Simulation summary

Task: estimate the LDA result for the (11-20) surface of GaAlNAs (P3m1) (3.5 Å film).
Answer: surface energy per unit area 0.37 J/m2